crystal, space group, method, result
monoclinic AmF7K3, "Cm, no. 8", DFT (r2SCAN), electron density-of-states effective mass 24 m_e; effective density of states at the conduction band edge at 300 K 2.9e+21 cm⁻³; energy of the next same-spin conduction band above the lowest conduction band 0.31 eV; energy of the opposite-spin conduction band minimum above the CBM 1.88 eV; effective hole mass for density of states calculations 18 m_e; effective DOS Nv (T = 300 K) 2e+21 cm⁻³
trigonal F9K3SnZn2, "P-3m1, no. 164", DFT (r2SCAN), electron density-of-states effective mass 0.97 m_e; effective density of states at the conduction band edge at 300 K 2.4e+19 cm⁻³; energy separation between the two lowest conduction bands 0.80 eV; hole effective mass 1.8 m_e; effective hole mass for density of states calculations 2.7 m_e; effective DOS Nv (T = 300 K) 1.1e+20 cm⁻³
monoclinic BaBi2LaS6, "P2_1/c, no. 14", r2SCAN+rVV10, electron density-of-states effective mass 2.5 m_e; effective density of states at the conduction band edge at 300 K 1e+20 cm⁻³; energy separation between the two lowest conduction bands 0.00 eV; hole effective mass 1.2 m_e; effective hole mass for density of states calculations 2.4 m_e; effective DOS Nv (T = 300 K) 9.1e+19 cm⁻³
hexagonal AlNd3NiS7, "P6_3, no. 173", DFT (r2SCAN), electron density-of-states effective mass 5.7 m_e; effective density of states at the conduction band edge at 300 K 3.4e+20 cm⁻³; energy of the next same-spin conduction band above the lowest conduction band 0.00 eV; hole effective mass 2.8 m_e; effective hole mass for density of states calculations 7.2 m_e; effective DOS Nv (T = 300 K) 4.8e+20 cm⁻³
tetragonal Cu2GdO2PrSe2, "P4mm, no. 99", DFT (r2SCAN), electron density-of-states effective mass 0.31 m_e; effective density of states at the conduction band edge at 300 K 4.4e+18 cm⁻³; energy of the next same-spin conduction band above the lowest conduction band 0.30 eV; hole effective mass 0.93 m_e; effective hole mass for density of states calculations 2.3 m_e; effective DOS Nv (T = 300 K) 8.9e+19 cm⁻³
rhombohedral Cl8Na6Ti, "R-3m, no. 166", r2SCAN+U, electron density-of-states effective mass 4.8 m_e; effective density of states at the conduction band edge at 300 K 2.7e+20 cm⁻³; energy of the next same-spin conduction band above the lowest conduction band 0.61 eV; energy of the opposite-spin conduction band minimum above the CBM 0.68 eV; hole effective mass 23 m_e; effective hole mass for density of states calculations 11 m_e
monoclinic Hg3Te4Tl2, "C2/c, no. 15", r2SCAN+rVV10, electron density-of-states effective mass 0.15 m_e; effective density of states at the conduction band edge at 300 K 1.4e+18 cm⁻³; energy separation between the two lowest conduction bands 0.93 eV; hole effective mass 0.54 m_e; effective hole mass for density of states calculations 0.70 m_e; effective DOS Nv (T = 300 K) 1.5e+19 cm⁻³
Mn(H2SO4)2(HSO4)2, P21/c, r2SCAN+U+rVV10, electron density-of-states effective mass 0.35 m_e; effective density of states at the conduction band edge at 300 K 5.1e+18 cm⁻³; energy of the next same-spin conduction band above the lowest conduction band 0.52 eV; energy of the opposite-spin conduction band minimum above the CBM 0.19 eV; hole effective mass 6.0 m_e; effective hole mass for density of states calculations 6.7 m_e
triclinic C19H16N4S, "P-1, no. 2", r2SCAN+rVV10, electron density-of-states effective mass 9.2 m_e; effective density of states at the conduction band edge at 300 K 7.1e+20 cm⁻³; energy separation between the two lowest conduction bands 0.07 eV; hole effective mass 7.9 m_e; effective hole mass for density of states calculations 6.5 m_e; effective DOS Nv (T = 300 K) 4.2e+20 cm⁻³
cubic Cl6Hg2TlU, "Fm-3m, no. 225", r2SCAN+U, electron density-of-states effective mass 18 m_e; effective density of states at the conduction band edge at 300 K 2e+21 cm⁻³; energy of the next same-spin conduction band above the lowest conduction band 0.00 eV; hole effective mass 5.7 m_e; effective hole mass for density of states calculations 15 m_e; effective DOS Nv (T = 300 K) 1.4e+21 cm⁻³
tetragonal GaMoO6V, "P4_2nm, no. 102", r2SCAN+U, electron density-of-states effective mass 4.5 m_e; effective density of states at the conduction band edge at 300 K 2.4e+20 cm⁻³; energy of the next same-spin conduction band above the lowest conduction band 0.00 eV; hole effective mass 9.3 m_e; effective hole mass for density of states calculations 13 m_e; effective DOS Nv (T = 300 K) 1.2e+21 cm⁻³
rhombohedral I8MgMn3, "R-3m, no. 166", r2SCAN+U+rVV10, electron density-of-states effective mass 1.9 m_e; effective density of states at the conduction band edge at 300 K 6.5e+19 cm⁻³; energy of the next same-spin conduction band above the lowest conduction band 0.05 eV; hole effective mass 2.0 m_e; effective hole mass for density of states calculations 6.8 m_e; effective DOS Nv (T = 300 K) 4.5e+20 cm⁻³